Calculated properties

Crystal; Space group; Case; Functional; Remark; Result
one Zr atom on a substrate-free 1T-HfSe2 single layer with an isolated Se vacancy in the upper atomic plane of Se; -; adatom site after deposition from below; r2SCAN+rVV10; this method missed its lab check; height above the sheet's mid-plane -2.26 Å
aminated m-HfO2(001) (3.8 μ-NH2 nm⁻², 3.8 μ-OH nm⁻²); -; "surface Hf atom (bonded to 5 O and N, and to N of the adsorbate; 1.2 Å below the adsorbate-free surface's top heavy atom) beside reacted Sn(NMe2)4 (turned into C8H25N4Sn (with H from the slab, on Hf and N)), at a coverage of 0.95/nm²"; PBEsol ΔSCF on r2SCAN+rVV10 geometries; "its lab check passed, but had no case like this; the surface is metastable, as it has a lower form; its calibration, in a metal, may not carry over; other products may be lower; less sure for a transition metal in a compound"; core-level Hf 4f7/2 binding energy (from the vacuum level of the adsorbate-free surface, calibrated to one measured line) 20.33 eV
an O vacancy near the interface of Al2O3 on In-terminated InAs(001); -; 4.5 Å into the amorphous Al2O3 from interface 2, the lower cation-terminated (001) face of InAs against Al2O3, at a site bonded to 3 Al; r2SCAN; "one site in one model; one charge is only metastable; the same calculation in HSE06 missed its lab check"; transition level above valence band of InAs (+1/0) 0.18 eV
amorphous In-Ga-Zn oxide (In:Ga:Zn = 1:2:1); -; "Zn atom (bonded to 5 O; to 6 O without the defect; 2.64 Å from the defect) at an O vacancy holding one H (charge +1; as H on metal; the missing O was bonded to 2 Ga and 1 Zn; nearest metals Ga at 1.6 Å, Zn at 2.6 Å, Ga at 2.7 Å, Ga at 2.9 Å and Ga at 3.1 Å)"; r2SCAN; "such values missed their lab check; a learned potential made the glass"; "quadrupole coupling C_Q of ⁶⁷Zn -17.1 MHz; field-gradient asymmetry η 0.09"
β-Si3N4(0001) carrying 6.0 NH2 and 6.0 NH per nm² and 2.7 nm⁻² of added HCl; -; one impact of a neutral 25 eV Ar atom, incident along the normal, on a line that passes 1.67 Å from Cl 1.9 Å above the top and 1.51 Å from H 0.5 Å above the top, slab at 0 K, at the moment of the greatest force on the projectile; r2SCAN+rVV10 on r2SCAN geometries; "not checked against measurements; one trajectory, not a mean"; potential energy (relative to the slab at rest and the projectile far away) 8.85 eV
amorphous indium zinc oxide with an atomic In:Zn ratio of 1:2; -; "O atom (neighbours Zn at 1.93 Å (which has 4 O), In at 2.05 Å (5 O), In at 2.13 Å (6 O); 3.23 Å from the defect) at an O vacancy (charge +2; the missing O was bonded to 3 Zn; nearest metals Zn at 2.1 Å, Zn at 2.2 Å, Zn at 2.8 Å, Zn at 2.8 Å and Zn at 3.2 Å)"; LAK on r2SCAN geometries; "such values missed their lab check; a learned potential made the glass"; "quadrupole coupling C_Q of ¹⁷O 2.99 MHz; field-gradient asymmetry η 0.59"
SiC; P63mc, No. 186; Ta substituting for Si at an a-type threading edge dislocation (TED), 4H, Burgers vector b = 1/3⟨11-20⟩, dislocation line ∥ [0001], (1-100) glide plane, most stable core found, one defect every 10.1 Å along the dislocation; r2SCAN; "this method missed its lab check in Si; may not be converged with the cell's size; a better reconstructed core would probably bind less"; "binding energy to the dislocation (positive if they attract, Fermi level 0.69 eV above the valence band) 3.10 eV; binding energy to the dislocation (positive if they attract, Fermi level 1.38 eV above the valence band) 3.63 eV"
cubic CaF2; -; vacancy-assisted diffusion of substitutional Be on Ca sites, path: the lowest for long-range travel, charge -2; r2SCAN; not checked against measurements; "migration barrier 1.70 eV; migration volume (positive if pressure raises the barrier) 8.5 Å³; slope of the migration barrier with tensile biaxial strain in the (001) plane (minimum over orientations) -169 meV/%; slope of the migration barrier with tensile biaxial strain in the (001) plane (maximum over orientations) 36 meV/%; slope of the migration barrier with tensile strain under uniaxial stress along [110] (minimum over orientations) -73 meV/%; slope of the migration barrier with tensile strain under uniaxial stress along [110] (maximum over orientations) 65 meV/%"